Relaxed structures from a DFT study of Au on Zr's site at the prismatic ⟨a⟩ edge dislocation in Zr (P63/mmc)

They can include metastable forms and reference structures, such as a clean host or a free molecule. Learned potentials proposed many of the starting structures, and made any amorphous part.

The defect in the dipole's cell (AuZr647), relaxed in PBEsol with the first 424 atoms held:
648
Lattice="42.8226 0 0 1.4974 33.2304 0 0 0 10.2462" pbc="T T T"
Zr 32.232 1.549 0.002
Zr 25.672 1.623 0.001
Zr 28.947 1.563 0.002
Zr 35.514 1.585 0.002
Zr 22.397 1.718 0.001
Zr 38.797 1.658 0.001
Zr 19.105 1.843 0.001
Zr 27.325 4.314 0.002
Zr 30.59 4.271 0.002
Zr 33.858 4.281 0.002
Zr 37.131 4.336 0.002
Zr 24.057 4.397 0.002
Zr 40.414 4.427 0.001
Zr 20.778 4.509 0.001
Zr 17.471 4.646 0.001
Zr 28.981 7.032 0.002
Zr 32.212 7.011 0.002
Zr 35.45 7.041 0.002
Zr 25.745 7.098 0.002
Zr 38.702 7.116 0.001
Zr 22.488 7.199 0.002
Zr 41.988 7.227 0.001
Zr 19.185 7.325 0.002
Zr 2.51 7.369 0
Zr 5.886 7.537 -0.001
Zr 15.815 7.493 0.002
Zr 9.193 7.571 0
Zr 12.492 7.559 0
Zr 27.467 9.833 0.002
Zr 30.615 9.784 0.002
Zr 33.768 9.786 0.002
Zr 36.917 9.84 0.002
Zr 24.33 9.92 0.002
Zr 40.05 9.937 0.001
Zr 21.213 10.041 0.002
Zr 43.151 10.082 0
Zr 18.153 10.219 0.001
Zr 3.355 10.304 0
Zr 6.324 10.525 0
Zr 15.158 10.459 0
Zr 9.267 10.57 -0.001
Zr 12.204 10.558 0.001
Zr 29.077 12.608 0.002
Zr 32.178 12.577 0.002
Zr 35.278 12.61 0.002
Zr 25.98 12.685 0.002
Zr 38.373 12.695 0.002
Zr 22.896 12.801 0.002
Zr 41.447 12.831 0.001
Zr 1.659 13.036 0
Zr 19.847 12.976 0.001
Zr 4.687 13.236 0
Zr 16.818 13.181 0.001
Zr 7.727 13.33 0
Zr 10.751 13.344 0
Zr 13.777 13.309 0.001
Zr 30.638 15.406 0.002
Zr 33.693 15.406 0.002
Zr 27.572 15.465 0.002
Zr 36.757 15.468 0.002
Zr 24.507 15.57 0.001
Zr 39.818 15.588 0.002
Zr 21.46 15.733 0.001
Zr 42.86 15.772 0.001
Zr 18.414 15.911 0.001
Zr 3.085 15.954 0
Zr 15.351 16.044 0
Zr 32.156 18.249 0.002
Zr 26.093 18.335 0.001
Zr 29.136 18.255 0.001
Zr 35.175 18.259 0.002
Zr 38.214 18.342 0.002
Zr 23.054 18.491 0.001
Zr 41.251 18.511 0.001
Zr 19.999 18.65 0.001
Zr 27.659 21.09 0.001
Zr 30.646 21.107 0.002
Zr 33.649 21.113 0.002
Zr 36.638 21.099 0.002
Zr 24.653 21.218 0.001
Zr 39.639 21.227 0.002
Zr 21.606 21.376 0
Zr 26.25 23.966 0.001
Zr 29.192 23.987 0.002
Zr 32.144 23.988 0.002
Zr 35.098 23.994 0.003
Zr 38.037 23.979 0.003
Zr 23.232 24.093 0
Zr 25.383 26.79 0
Zr 28.746 26.793 0
Zr 32.094 26.797 0.001
Zr 35.438 26.797 0.002
Zr 38.808 26.79 0.002
Zr 22.065 26.892 0
Zr 27.112 29.431 0.001
Zr 30.425 29.421 0.002
Zr 33.754 29.421 0.002
Zr 37.078 29.42 0.001
Zr 23.828 29.511 0.001
Zr 28.782 32.109 0.001
Zr 32.086 32.084 0.002
Zr 35.396 32.091 0.002
Zr 38.689 32.14 0.002
Zr 25.501 32.178 0.001
Zr 22.217 32.285 0.001
Zr 27.29 0.741 2.563
Zr 30.582 0.717 2.563
Zr 33.878 0.727 2.563
Zr 24.01 0.812 2.562
Zr 37.167 0.782 2.563
Zr 20.722 0.927 2.562
Zr 28.945 3.427 2.563
Zr 32.221 3.416 2.563
Zr 35.497 3.45 2.563
Zr 25.674 3.481 2.563
Zr 38.778 3.525 2.563
Zr 22.4 3.577 2.563
Zr 42.074 3.641 2.563
Zr 19.111 3.702 2.562
Zr 15.829 3.793 2.562
Zr 30.59 6.118 2.563
Zr 33.822 6.127 2.563
Zr 24.126 6.227 2.563
Zr 27.36 6.154 2.563
Zr 37.06 6.177 2.563
Zr 20.871 6.325 2.563
Zr 40.314 6.259 2.563
Zr 0.78 6.364 2.562
Zr 4.149 6.444 2.561
Zr 10.855 6.436 2.562
Zr 14.204 6.439 2.563
Zr 17.565 6.43 2.563
Zr 32.183 8.837 2.564
Zr 25.886 8.916 2.563
Zr 29.029 8.854 2.564
Zr 35.339 8.866 2.564
Zr 38.481 8.937 2.563
Zr 22.765 9.011 2.563
Zr 41.598 9.038 2.562
Zr 19.672 9.122 2.563
Zr 1.852 9.156 2.561
Zr 7.788 9.242 2.561
Zr 10.742 9.245 2.56
Zr 13.693 9.245 2.559
Zr 4.849 9.253 2.56
Zr 16.643 9.253 2.563
Zr 27.494 11.63 2.563
Zr 30.61 11.58 2.564
Zr 33.733 11.583 2.563
Zr 36.851 11.641 2.563
Zr 24.39 11.719 2.563
Zr 39.957 11.738 2.563
Zr 21.299 11.835 2.563
Zr 43.042 11.869 2.562
Zr 3.256 12.031 2.561
Zr 18.245 11.991 2.562
Zr 6.252 12.135 2.561
Zr 9.245 12.12 2.561
Zr 12.247 12.128 2.562
Zr 15.234 12.129 2.562
Zr 32.161 14.324 2.564
Zr 25.983 14.445 2.563
Zr 29.068 14.361 2.563
Zr 35.254 14.362 2.564
Zr 38.341 14.453 2.564
Zr 22.905 14.56 2.562
Zr 41.419 14.58 2.563
Zr 19.847 14.716 2.562
Zr 1.649 14.751 2.562
Zr 4.686 14.91 2.562
Zr 16.806 14.877 2.562
Zr 13.764 14.97 2.562
Zr 30.622 17.101 2.563
Zr 33.682 17.101 2.564
Zr 27.554 17.172 2.563
Zr 36.75 17.173 2.564
Zr 24.488 17.296 2.563
Zr 39.817 17.304 2.563
Zr 21.44 17.472 2.562
Zr 42.862 17.494 2.562
Zr 18.396 17.64 2.562
Zr 29.122 19.912 2.563
Zr 32.146 19.887 2.563
Zr 35.17 19.91 2.563
Zr 26.08 20.024 2.562
Zr 38.212 20.021 2.564
Zr 23.052 20.226 2.562
Zr 41.238 20.234 2.563
Zr 20.008 20.408 2.561
Zr 27.732 22.744 2.562
Zr 30.681 22.669 2.563
Zr 33.617 22.665 2.564
Zr 36.563 22.726 2.563
Zr 24.744 22.982 2.562
Zr 39.538 22.972 2.564
Zr 21.695 23.168 2.561
Zr 27.134 25.717 2.561
Zr 30.45 25.669 2.563
Zr 33.748 25.666 2.564
Zr 37.06 25.709 2.564
Zr 23.76 25.888 2.561
Zr 28.781 28.512 2.563
Zr 32.09 28.497 2.563
Zr 35.4 28.51 2.563
Zr 25.473 28.568 2.562
Zr 38.716 28.563 2.563
Zr 22.161 28.705 2.562
Zr 30.427 31.237 2.563
Zr 33.737 31.235 2.563
Zr 27.125 31.271 2.563
Zr 37.046 31.26 2.563
Zr 23.836 31.37 2.562
Zr 32.232 1.549 5.125
Zr 25.672 1.623 5.125
Zr 28.947 1.563 5.125
Zr 35.515 1.585 5.125
Zr 22.397 1.718 5.124
Zr 38.797 1.658 5.125
Zr 19.105 1.843 5.124
Zr 27.325 4.314 5.125
Zr 30.59 4.271 5.125
Zr 33.857 4.28 5.125
Zr 37.131 4.336 5.125
Zr 24.057 4.397 5.125
Zr 40.414 4.427 5.124
Zr 20.778 4.509 5.124
Zr 17.471 4.646 5.124
Zr 28.981 7.032 5.125
Zr 32.212 7.011 5.125
Zr 35.45 7.041 5.125
Zr 25.745 7.098 5.125
Zr 38.702 7.116 5.125
Zr 22.489 7.199 5.125
Zr 41.988 7.227 5.124
Zr 19.185 7.325 5.125
Zr 2.51 7.369 5.123
Zr 5.886 7.537 5.122
Zr 15.815 7.493 5.125
Zr 9.193 7.571 5.123
Zr 12.492 7.559 5.123
Zr 27.467 9.833 5.125
Zr 30.615 9.784 5.125
Zr 33.768 9.786 5.125
Zr 36.917 9.84 5.125
Zr 24.33 9.92 5.125
Zr 40.05 9.937 5.124
Zr 21.213 10.041 5.125
Zr 43.151 10.082 5.123
Zr 18.153 10.219 5.124
Zr 3.355 10.304 5.123
Zr 6.324 10.525 5.123
Zr 15.158 10.459 5.123
Zr 9.267 10.57 5.123
Zr 12.204 10.558 5.124
Zr 29.077 12.608 5.125
Zr 32.178 12.577 5.125
Zr 35.278 12.609 5.125
Zr 25.98 12.685 5.125
Zr 38.373 12.694 5.125
Zr 22.896 12.801 5.125
Zr 41.447 12.831 5.124
Zr 1.659 13.036 5.123
Zr 19.847 12.975 5.125
Zr 4.687 13.236 5.123
Zr 16.818 13.181 5.124
Zr 7.727 13.33 5.123
Zr 10.75 13.344 5.123
Zr 13.776 13.309 5.124
Zr 30.638 15.406 5.125
Zr 33.693 15.406 5.125
Zr 27.572 15.465 5.125
Zr 36.757 15.468 5.125
Zr 24.507 15.57 5.124
Zr 39.818 15.588 5.125
Zr 21.46 15.733 5.124
Zr 42.86 15.772 5.124
Zr 18.414 15.911 5.124
Zr 3.085 15.954 5.123
Zr 15.351 16.044 5.124
Zr 32.156 18.248 5.125
Zr 26.093 18.335 5.124
Zr 29.136 18.255 5.125
Zr 35.175 18.259 5.125
Zr 38.214 18.342 5.125
Zr 23.054 18.491 5.124
Zr 41.251 18.511 5.124
Zr 19.999 18.65 5.124
Zr 27.658 21.09 5.124
Zr 30.646 21.107 5.125
Zr 33.649 21.112 5.125
Zr 36.638 21.099 5.125
Zr 24.653 21.218 5.124
Zr 39.639 21.227 5.125
Zr 21.606 21.376 5.123
Zr 26.25 23.966 5.124
Zr 29.192 23.987 5.125
Zr 32.144 23.988 5.126
Zr 35.098 23.993 5.126
Zr 38.036 23.979 5.126
Zr 23.232 24.093 5.123
Zr 25.383 26.79 5.123
Zr 28.746 26.793 5.123
Zr 32.094 26.797 5.125
Zr 35.438 26.797 5.125
Zr 38.808 26.79 5.125
Zr 22.065 26.892 5.123
Zr 27.111 29.431 5.124
Zr 30.425 29.421 5.125
Zr 33.754 29.421 5.125
Zr 37.078 29.42 5.124
Zr 23.828 29.511 5.124
Zr 28.782 32.109 5.125
Zr 32.086 32.084 5.125
Zr 35.396 32.091 5.125
Zr 38.689 32.14 5.125
Zr 25.501 32.178 5.124
Zr 22.217 32.285 5.124
Zr 27.29 0.741 7.686
Zr 30.582 0.717 7.686
Zr 33.878 0.727 7.686
Zr 24.01 0.812 7.685
Zr 37.167 0.782 7.686
Zr 20.722 0.927 7.685
Zr 28.945 3.427 7.686
Zr 32.221 3.416 7.686
Zr 35.497 3.45 7.686
Zr 25.674 3.481 7.686
Zr 38.778 3.526 7.686
Zr 22.4 3.577 7.686
Zr 42.074 3.641 7.686
Zr 19.111 3.702 7.685
Zr 15.829 3.793 7.685
Zr 30.59 6.118 7.686
Zr 33.822 6.127 7.686
Zr 24.126 6.227 7.686
Zr 27.36 6.154 7.686
Zr 37.06 6.177 7.686
Zr 20.871 6.325 7.686
Zr 40.314 6.259 7.686
Zr 0.78 6.364 7.685
Zr 4.149 6.444 7.684
Zr 10.855 6.436 7.685
Zr 14.203 6.439 7.686
Zr 17.565 6.43 7.686
Zr 32.183 8.837 7.687
Zr 25.886 8.916 7.686
Zr 29.029 8.854 7.687
Zr 35.339 8.866 7.687
Zr 38.481 8.937 7.686
Zr 22.765 9.011 7.686
Zr 41.598 9.038 7.685
Zr 19.672 9.122 7.686
Zr 1.852 9.156 7.684
Zr 7.788 9.242 7.684
Zr 10.742 9.245 7.683
Zr 13.693 9.245 7.682
Zr 4.849 9.253 7.683
Zr 16.643 9.253 7.686
Zr 27.495 11.63 7.686
Zr 30.61 11.58 7.687
Zr 33.733 11.583 7.687
Zr 36.851 11.641 7.686
Zr 24.39 11.719 7.686
Zr 39.957 11.738 7.686
Zr 21.299 11.835 7.686
Zr 43.042 11.869 7.685
Zr 3.256 12.031 7.684
Zr 18.245 11.991 7.685
Zr 6.252 12.135 7.684
Zr 9.245 12.12 7.684
Zr 12.247 12.129 7.685
Zr 15.234 12.129 7.685
Zr 32.161 14.324 7.687
Zr 25.983 14.445 7.686
Zr 29.068 14.36 7.687
Zr 35.254 14.362 7.687
Zr 38.341 14.453 7.687
Zr 22.905 14.56 7.686
Zr 41.419 14.58 7.686
Zr 19.847 14.716 7.685
Zr 1.649 14.751 7.685
Zr 4.686 14.91 7.685
Zr 16.806 14.877 7.685
Zr 13.764 14.969 7.685
Zr 30.622 17.101 7.686
Zr 33.682 17.101 7.687
Zr 27.554 17.172 7.686
Zr 36.75 17.173 7.687
Zr 24.488 17.296 7.686
Zr 39.817 17.304 7.686
Zr 21.44 17.472 7.685
Zr 42.862 17.494 7.685
Zr 18.396 17.64 7.685
Zr 29.122 19.912 7.686
Zr 32.146 19.887 7.686
Zr 35.17 19.909 7.687
Zr 26.08 20.024 7.685
Zr 38.212 20.021 7.687
Zr 23.052 20.226 7.685
Zr 41.238 20.234 7.686
Zr 20.008 20.408 7.684
Zr 27.732 22.744 7.686
Zr 30.681 22.669 7.686
Zr 33.617 22.665 7.686
Zr 36.563 22.726 7.686
Zr 24.745 22.982 7.685
Zr 39.538 22.973 7.687
Zr 21.695 23.168 7.684
Zr 27.134 25.717 7.684
Zr 30.45 25.669 7.686
Zr 33.748 25.666 7.687
Zr 37.06 25.709 7.687
Zr 23.76 25.888 7.684
Zr 28.781 28.512 7.686
Zr 32.09 28.497 7.686
Zr 35.4 28.51 7.686
Zr 25.473 28.568 7.685
Zr 38.716 28.563 7.686
Zr 22.161 28.705 7.685
Zr 30.427 31.237 7.686
Zr 33.737 31.235 7.686
Zr 27.125 31.271 7.686
Zr 37.046 31.26 7.686
Zr 23.836 31.37 7.685
Zr 42.098 1.769 0.001
Zr 2.605 1.893 0.001
Zr 5.906 1.974 0
Zr 9.199 1.994 0
Zr 12.504 1.98 0
Zr 15.813 1.951 0.001
Zr 0.899 4.546 0.001
Zr 4.235 4.679 0
Zr 7.544 4.728 0
Zr 10.848 4.732 0
Zr 14.157 4.709 0.001
Zr 6.152 16.076 0.001
Zr 9.221 16.132 0
Zr 12.283 16.124 0
Zr 1.487 18.68 0
Zr 4.572 18.808 0
Zr 16.922 18.774 0.001
Zr 7.654 18.875 0
Zr 10.748 18.901 0
Zr 13.833 18.871 0
Zr 42.685 21.388 0.001
Zr 2.954 21.518 0.001
Zr 18.52 21.496 0
Zr 6.073 21.625 0.001
Zr 9.18 21.643 0.001
Zr 15.416 21.594 0
Zr 12.291 21.665 0.001
Zr 41.05 24.098 0.002
Zr 1.317 24.21 0.001
Zr 20.143 24.204 0
Zr 4.438 24.31 0.001
Zr 17.025 24.301 0
Zr 7.58 24.406 0.001
Zr 10.735 24.426 0.001
Zr 13.887 24.371 0.001
Zr 42.174 26.887 0.002
Zr 2.642 26.99 0.001
Zr 5.907 27.048 0.001
Zr 18.796 26.992 0
Zr 9.112 27.107 -0.001
Zr 12.311 27.091 0.002
Zr 15.552 27.069 0.001
Zr 40.377 29.476 0.001
Zr 20.539 29.637 0.001
Zr 43.687 29.615 0.001
Zr 4.156 29.725 0.001
Zr 17.269 29.74 0.001
Zr 7.482 29.769 -0.001
Zr 10.682 29.795 0.001
Zr 14.001 29.803 0
Zr 41.981 32.235 0.001
Zr 2.475 32.37 0.001
Zr 5.789 32.439 0
Zr 18.933 32.407 0.001
Zr 9.065 32.505 0
Zr 12.344 32.489 0
Zr 15.652 32.487 0.001
Zr 9.152 23.424 2.547
Zr 5.791 28.917 2.541
Zr 12.367 28.965 2.542
Zr 40.464 0.886 2.563
Zr 0.958 1.021 2.562
Zr 17.438 1.041 2.562
Zr 4.261 1.088 2.56
Zr 7.548 1.119 2.568
Zr 10.847 1.129 2.56
Zr 14.159 1.118 2.562
Zr 2.571 3.765 2.562
Zr 5.872 3.802 2.564
Zr 9.189 3.799 2.564
Zr 12.513 3.804 2.562
Zr 7.513 6.431 2.563
Zr 7.721 14.976 2.563
Zr 10.741 14.983 2.562
Zr 3.086 17.675 2.562
Zr 6.145 17.776 2.562
Zr 9.209 17.822 2.562
Zr 12.267 17.818 2.562
Zr 15.331 17.76 2.562
Zr 1.463 20.438 2.565
Zr 16.923 20.539 2.563
Zr 4.542 20.572 2.561
Zr 7.63 20.613 2.557
Zr 10.735 20.635 2.557
Zr 13.826 20.63 2.56
Zr 42.583 23.184 2.564
Zr 2.877 23.326 2.566
Zr 18.579 23.298 2.562
Zr 6.018 23.426 2.573
Zr 15.437 23.397 2.565
Zr 12.285 23.461 2.572
Zr 40.45 25.892 2.563
Zr 20.445 26.015 2.561
Zr 43.789 26.024 2.56
Zr 4.253 26.142 2.568
Zr 17.178 26.118 2.559
Zr 7.522 26.224 2.594
Zr 10.678 26.243 2.598
Zr 13.931 26.203 2.569
Zr 42.048 28.704 2.562
Zr 2.508 28.826 2.557
Zr 18.884 28.819 2.562
Zr 9.082 28.911 2.591
Zr 15.631 28.91 2.557
Zr 40.348 31.346 2.563
Zr 20.543 31.496 2.562
Zr 43.662 31.489 2.561
Zr 4.129 31.597 2.558
Zr 7.432 31.627 2.568
Zr 17.272 31.599 2.561
Zr 10.701 31.654 2.568
Zr 14.006 31.67 2.558
Zr 42.099 1.769 5.124
Zr 2.606 1.89 5.124
Zr 15.812 1.95 5.124
Zr 5.903 1.954 5.123
Zr 9.2 1.973 5.123
Zr 12.502 1.977 5.123
Zr 0.9 4.545 5.124
Zr 4.235 4.675 5.123
Zr 7.543 4.718 5.123
Zr 10.848 4.728 5.123
Zr 14.156 4.708 5.124
Zr 6.152 16.081 5.124
Zr 9.221 16.138 5.123
Zr 12.283 16.129 5.123
Zr 1.49 18.683 5.123
Zr 4.573 18.815 5.123
Zr 16.92 18.776 5.124
Zr 7.657 18.885 5.123
Zr 10.745 18.91 5.123
Zr 13.832 18.877 5.123
Zr 42.69 21.393 5.125
Zr 2.969 21.532 5.124
Zr 18.514 21.5 5.123
Zr 6.087 21.627 5.123
Zr 15.401 21.605 5.123
Zr 9.182 21.659 5.124
Zr 12.278 21.665 5.123
Zr 41.051 24.099 5.125
Zr 1.326 24.22 5.124
Zr 20.141 24.205 5.123
Zr 4.465 24.339 5.124
Zr 17.014 24.309 5.123
Zr 7.649 24.413 5.124
Zr 10.669 24.429 5.124
Zr 13.855 24.393 5.124
Zr 42.173 26.886 5.125
Zr 2.625 26.999 5.124
Zr 18.796 26.991 5.123
Zr 5.905 27.11 5.123
Au 9.103 27.131 5.122
Zr 15.564 27.077 5.123
Zr 12.295 27.153 5.125
Zr 40.379 29.476 5.124
Zr 20.537 29.636 5.124
Zr 43.687 29.618 5.124
Zr 4.152 29.718 5.123
Zr 7.413 29.717 5.123
Zr 10.748 29.745 5.123
Zr 17.267 29.742 5.124
Zr 14.001 29.793 5.123
Zr 41.983 32.235 5.125
Zr 2.476 32.365 5.124
Zr 5.778 32.433 5.123
Zr 9.063 32.447 5.123
Zr 18.93 32.407 5.124
Zr 12.354 32.484 5.123
Zr 15.65 32.481 5.124
Zr 10.679 26.242 7.649
Zr 40.464 0.887 7.686
Zr 0.958 1.021 7.685
Zr 17.438 1.041 7.685
Zr 4.261 1.087 7.687
Zr 7.548 1.119 7.678
Zr 10.847 1.129 7.687
Zr 14.159 1.118 7.685
Zr 2.571 3.765 7.685
Zr 5.871 3.802 7.683
Zr 9.189 3.799 7.683
Zr 12.513 3.804 7.685
Zr 7.513 6.431 7.682
Zr 7.721 14.976 7.684
Zr 10.741 14.983 7.684
Zr 3.086 17.675 7.684
Zr 6.145 17.775 7.685
Zr 9.209 17.822 7.685
Zr 12.267 17.818 7.685
Zr 15.331 17.76 7.685
Zr 1.463 20.438 7.683
Zr 16.923 20.539 7.683
Zr 4.542 20.572 7.686
Zr 7.63 20.613 7.69
Zr 10.735 20.635 7.691
Zr 13.827 20.629 7.686
Zr 42.583 23.184 7.685
Zr 2.877 23.326 7.682
Zr 18.579 23.298 7.683
Zr 6.018 23.425 7.675
Zr 9.151 23.424 7.703
Zr 15.438 23.397 7.681
Zr 12.285 23.461 7.676
Zr 40.45 25.892 7.687
Zr 20.446 26.015 7.684
Zr 43.789 26.024 7.689
Zr 4.253 26.142 7.68
Zr 17.178 26.118 7.687
Zr 7.522 26.224 7.654
Zr 13.932 26.202 7.678
Zr 42.048 28.704 7.686
Zr 2.508 28.826 7.69
Zr 18.884 28.819 7.685
Zr 5.79 28.916 7.705
Zr 9.084 28.911 7.653
Zr 15.632 28.91 7.689
Zr 12.367 28.965 7.706
Zr 40.349 31.346 7.686
Zr 20.543 31.496 7.685
Zr 43.663 31.489 7.687
Zr 4.129 31.597 7.689
Zr 7.433 31.627 7.678
Zr 17.272 31.599 7.687
Zr 10.701 31.654 7.678
Zr 14.006 31.67 7.688

The defect in the perfect supercell (AuZr255), relaxed in PBEsol with the first 38 atoms held:
256
Lattice="25.4644 0 0 12.7322 22.0528 0 0 0 10.2462" pbc="T T T"
Zr 12.732 1.838 0
Zr 12.732 7.351 0
Zr 11.141 10.108 0
Zr 14.324 10.108 0
Zr 19.098 12.864 0
Zr 31.83 12.864 0
Zr 23.873 15.621 0
Zr 27.056 15.621 0
Zr 25.464 18.377 0
Zr 12.732 3.676 2.562
Zr 12.732 9.189 2.562
Zr 7.958 11.945 2.562
Zr 17.507 11.945 2.562
Zr 22.281 14.702 2.562
Zr 25.464 14.702 2.562
Zr 28.648 14.702 2.562
Zr 23.873 17.459 2.562
Zr 27.056 17.459 2.562
Zr 25.464 20.215 2.562
Zr 12.732 1.838 5.123
Zr 12.732 7.351 5.123
Zr 11.141 10.108 5.123
Zr 14.324 10.108 5.123
Zr 19.098 12.864 5.123
Zr 31.83 12.864 5.123
Zr 23.873 15.621 5.123
Zr 27.056 15.621 5.123
Zr 25.464 18.377 5.123
Zr 12.732 3.676 7.685
Zr 12.732 9.189 7.685
Zr 7.958 11.945 7.685
Zr 17.507 11.945 7.685
Zr 22.281 14.702 7.685
Zr 25.464 14.702 7.685
Zr 28.648 14.702 7.685
Zr 23.873 17.459 7.685
Zr 27.056 17.459 7.685
Zr 25.464 20.215 7.685
Zr 9.536 1.838 0
Zr 15.93 1.839 0
Zr 19.12 1.849 0.001
Au 25.465 1.838 0
Zr 22.337 1.888 0
Zr 23.859 4.526 0
Zr 27.071 4.524 0
Zr 4.771 4.592 -0.001
Zr 7.955 4.597 0
Zr 11.14 4.593 0
Zr 14.326 4.593 0
Zr 17.512 4.599 0
Zr 20.696 4.594 0
Zr 6.367 7.348 0
Zr 19.099 7.348 0
Zr 22.285 7.328 0
Zr 25.465 7.306 0
Zr 28.644 7.328 -0.001
Zr 9.549 7.351 0
Zr 15.917 7.352 0
Zr 7.956 10.108 0
Zr 17.51 10.108 0.001
Zr 20.698 10.097 0
Zr 23.876 10.091 0.001
Zr 27.054 10.09 0
Zr 30.232 10.096 0
Zr 9.549 12.867 0
Zr 12.734 12.866 0
Zr 15.917 12.867 0
Zr 22.283 12.861 0
Zr 25.465 12.859 0
Zr 28.647 12.861 0
Zr 11.147 15.623 0
Zr 14.322 15.623 -0.001
Zr 17.501 15.633 0
Zr 20.687 15.624 0
Zr 30.244 15.626 0
Zr 33.43 15.633 0
Zr 12.735 18.384 -0.001
Zr 15.897 18.392 -0.001
Zr 19.085 18.389 0
Zr 22.277 18.38 0
Zr 28.654 18.381 0
Zr 31.847 18.39 0
Zr 35.034 18.39 0
Zr 20.674 21.142 0
Zr 23.869 21.136 0
Zr 27.062 21.136 0.001
Zr 30.258 21.142 0
Zr 17.468 21.158 0
Zr 33.463 21.159 -0.001
Zr 36.676 21.156 0
Zr 1.55 0.938 2.524
Zr 23.91 0.94 2.528
Zr 25.46 3.629 2.526
Zr 4.749 0.927 2.554
Zr 7.944 0.919 2.563
Zr 11.135 0.919 2.561
Zr 14.327 0.919 2.562
Zr 17.519 0.919 2.564
Zr 20.711 0.928 2.554
Zr 3.2 3.685 2.584
Zr 6.38 3.68 2.563
Zr 9.551 3.676 2.561
Zr 15.913 3.676 2.561
Zr 19.083 3.681 2.566
Zr 22.26 3.688 2.583
Zr 4.785 6.442 2.563
Zr 7.961 6.434 2.563
Zr 11.14 6.432 2.561
Zr 14.322 6.432 2.561
Zr 17.501 6.436 2.564
Zr 20.677 6.443 2.565
Zr 23.875 6.408 2.555
Zr 27.05 6.406 2.555
Zr 6.367 9.19 2.561
Zr 9.549 9.189 2.561
Zr 15.914 9.189 2.562
Zr 19.096 9.191 2.561
Zr 22.286 9.178 2.564
Zr 25.463 9.172 2.557
Zr 28.64 9.177 2.563
Zr 11.14 11.945 2.561
Zr 14.324 11.944 2.561
Zr 20.691 11.942 2.561
Zr 23.873 11.938 2.561
Zr 27.054 11.938 2.56
Zr 30.236 11.941 2.561
Zr 9.548 14.7 2.561
Zr 12.732 14.695 2.563
Zr 15.916 14.699 2.561
Zr 19.096 14.704 2.561
Zr 31.832 14.704 2.561
Zr 11.138 17.443 2.565
Zr 14.327 17.442 2.564
Zr 17.499 17.468 2.563
Zr 20.683 17.463 2.56
Zr 30.244 17.463 2.561
Zr 33.428 17.469 2.564
Zr 12.732 20.191 2.583
Zr 15.895 20.23 2.553
Zr 19.084 20.222 2.557
Zr 22.273 20.217 2.56
Zr 28.654 20.218 2.561
Zr 31.844 20.223 2.557
Zr 35.032 20.23 2.554
Zr 3.154 1.82 5.123
Zr 6.345 1.839 5.122
Zr 9.54 1.838 5.123
Zr 15.925 1.839 5.123
Zr 19.121 1.839 5.124
Zr 22.311 1.821 5.123
Zr 25.465 1.838 5.122
Zr 4.782 4.599 5.122
Zr 7.961 4.595 5.122
Zr 11.142 4.593 5.124
Zr 14.325 4.593 5.123
Zr 17.504 4.596 5.124
Zr 20.684 4.599 5.124
Zr 23.904 4.579 5.123
Zr 27.026 4.579 5.124
Zr 22.293 7.333 5.123
Zr 28.637 7.332 5.122
Zr 6.368 7.354 5.123
Zr 9.551 7.352 5.123
Zr 15.914 7.353 5.123
Zr 19.098 7.355 5.123
Zr 25.466 7.352 5.123
Zr 7.957 10.109 5.124
Zr 17.508 10.109 5.124
Zr 20.695 10.101 5.123
Zr 23.877 10.106 5.123
Zr 27.053 10.106 5.123
Zr 30.235 10.1 5.123
Zr 9.549 12.866 5.123
Zr 12.733 12.862 5.123
Zr 15.918 12.865 5.123
Zr 22.283 12.863 5.123
Zr 25.465 12.865 5.123
Zr 28.647 12.863 5.123
Zr 11.14 15.618 5.123
Zr 14.327 15.618 5.122
Zr 17.503 15.629 5.123
Zr 20.689 15.623 5.123
Zr 30.241 15.624 5.123
Zr 33.428 15.629 5.123
Zr 12.733 18.368 5.123
Zr 15.905 18.397 5.123
Zr 19.099 18.382 5.123
Zr 22.282 18.377 5.123
Zr 28.648 18.378 5.123
Zr 31.832 18.383 5.123
Zr 35.026 18.397 5.123
Zr 17.507 21.135 5.122
Zr 20.687 21.133 5.123
Zr 23.871 21.135 5.123
Zr 27.06 21.134 5.124
Zr 30.244 21.133 5.123
Zr 33.425 21.136 5.123
Zr 14.326 21.168 5.121
Zr 36.605 21.168 5.123
Zr 1.551 0.94 7.717
Zr 4.749 0.927 7.691
Zr 7.943 0.918 7.682
Zr 11.135 0.919 7.685
Zr 14.326 0.919 7.685
Zr 17.518 0.919 7.683
Zr 20.712 0.928 7.692
Zr 23.911 0.94 7.72
Zr 25.463 3.628 7.719
Zr 3.202 3.687 7.663
Zr 6.38 3.68 7.68
Zr 9.55 3.675 7.685
Zr 15.912 3.676 7.685
Zr 19.082 3.681 7.683
Zr 22.262 3.686 7.663
Zr 4.784 6.442 7.68
Zr 7.961 6.434 7.683
Zr 11.14 6.432 7.685
Zr 14.322 6.432 7.685
Zr 17.501 6.436 7.683
Zr 20.677 6.442 7.681
Zr 23.876 6.406 7.691
Zr 27.05 6.407 7.692
Zr 6.367 9.19 7.685
Zr 9.549 9.188 7.685
Zr 15.914 9.19 7.685
Zr 19.096 9.191 7.686
Zr 22.287 9.177 7.683
Zr 25.463 9.172 7.69
Zr 28.639 9.177 7.682
Zr 11.14 11.944 7.685
Zr 14.324 11.944 7.685
Zr 20.691 11.942 7.685
Zr 23.873 11.938 7.686
Zr 27.054 11.938 7.686
Zr 30.237 11.94 7.685
Zr 9.548 14.699 7.685
Zr 12.732 14.695 7.682
Zr 15.916 14.699 7.685
Zr 19.096 14.704 7.685
Zr 31.832 14.704 7.685
Zr 11.137 17.443 7.682
Zr 14.326 17.442 7.68
Zr 17.499 17.469 7.682
Zr 20.683 17.463 7.686
Zr 30.244 17.463 7.687
Zr 33.428 17.468 7.683
Zr 12.731 20.191 7.661
Zr 15.895 20.231 7.691
Zr 19.083 20.222 7.689
Zr 22.273 20.217 7.686
Zr 28.654 20.218 7.687
Zr 31.844 20.223 7.689
Zr 35.031 20.229 7.691
Zr 6.346 1.847 10.245
Zr 3.129 1.885 10.245
Zr 14.257 21.156 10.244
